Calculations on a neutral Nb interstitial in hexagonal Nb3 S6 Sn1 (space group P6₃22) (40-atom cell, from the pure elements) with r2SCAN yield a formation energy of 1.03 eV.
With MACE-MPA-0 (machine-learned potential), we obtain for a neutral In monovacancy in trigonal In1 Pd1 Sr1 (space group P31m) (27-atom cell, from the pure elements) a formation energy of 1.18 eV.
With HSE06, we obtain for a neutral Mo monovacancy in trigonal C1 Mo1 V1 (space group P3m1) (27-atom cell, from the pure elements) (remark: doubtful: it includes the strain energy of another functional's geometry) a formation energy of 3.69 eV.
Calculations on a neutral Se monovacancy (site 3 of 4) in trigonal Bi4 In1 Se7 (space group P3̄m1) (36-atom cell, from the pure elements) with HSE06+D3(BJ) (remark: doubtful: it includes the strain energy of another functional's geometry) yield a formation energy of 2.19 eV.
With r2SCAN+SOC, we obtain for a neutral Si-on-Au antisite defect in rhombohedral Au1 Ba2 Si1 (space group R3m) (28-atom cell, from the pure elements) (remark: doubtful: it includes the strain energy of another functional's geometry) a formation energy of 0.85 eV.
Calculations on a neutral As-on-Sb antisite defect in tetragonal As2 In4 P1 Sb1 (space group I4̄) (32-atom cell, from the pure elements) with MACE-MPA-0 (machine-learned potential) yield a formation energy of -0.34 eV.
With PET-OMat-S (machine-learned potential), we obtain for a neutral N monovacancy (site 1 of 6) in triclinic C1 Hf3 N6 Zr4 (space group P1) (28-atom cell, from the pure elements) a formation energy of 3.50 eV.
Calculations on a neutral Rb vacancy in Rb2Na3Br5 (space group C2/m) (30-atom cell, from the pure elements) with PBEsol+D3(BJ) (remark: doubtful: it includes the strain energy of another functional's geometry) yield a formation energy of 5.37 eV.
Calculations on a neutral Ca-on-Pd antisite defect (site 3 of 3) in orthorhombic Ag1 Ca6 Pd5 (space group Cmmm) (36-atom cell, from the pure elements) with r2SCAN yield a formation energy of 1.95 eV.
With PET-OMat-S (machine-learned potential), we obtain for a neutral Ni monovacancy (site 1 of 3) in monoclinic Ni8 Pd1 Pt6 (space group C2/m) (30-atom cell, from the pure elements) a formation energy of 1.25 eV.
Calculations on a neutral Zn monovacancy (site 2 of 2) in orthorhombic Mg2 S5 Zn3 (space group Imm2) (30-atom cell, from the pure elements) with PBEsol (remark: doubtful) yield a formation energy of 4.44 eV.
With BLYP, we obtain for a neutral Ba vacancy in BaMgS2O8 (space group R-3) (48-atom cell, from the pure elements) (remark: doubtful: it includes the strain energy of another functional's geometry) a formation energy of 10.58 eV.